We ran r²SCAN on Y4CoCuS2 in Amm2, orthorhombic and found that its longest Cu bond length in the first coordination shell is 2.476 Å.
We ran HSE on ordered BaLaCuSe1.5S1.5 in Pm, monoclinic ((001) plane strained biaxially by +3%) and found that its longest Cu bond length in the first coordination shell is 2.906 Å and its lattice strain Δd/d0 of the (001) planes is -1.951 %.
We ran r²SCAN+D3(BJ) on C12H12Br4CuN2 in P-1, triclinic (under 4 GPa pressure) and found that its longest Cu bond length in the first coordination shell is 2.446 Å and its volume change is -14.70 %.
We ran r²SCAN on HfTi2Cu4Si4 in Imm2, orthorhombic and found that its longest Cu bond length in the first coordination shell is 2.471 Å.
We ran r²SCAN on Sr2CuF6 in Cmce (-0.5% uniaxial strain along [100]) and found that its longest Cu bond length in the first coordination shell is 1.892 Å and its average transverse strain is 0.175 %.
We ran r²SCAN on CoRh3Cu4Al8 in Imm2, orthorhombic ((001) plane strained biaxially by +0.75%) and found that its longest Cu bond length in the first coordination shell is 2.904 Å and its lattice strain Δd/d0 of the (001) planes is -0.382 %.
When SrCaPd2CuGe3 in P1, triclinic is calculated with r²SCAN, the longest Cu bond length in the first coordination shell is 2.412 Å.
We ran r²SCAN on Au7AgCuSn3 in Imm2 (-2.4% uniaxial strain along [010]) and found that its longest Cu bond length in the first coordination shell is 2.960 Å and its average transverse strain is 1.079 %.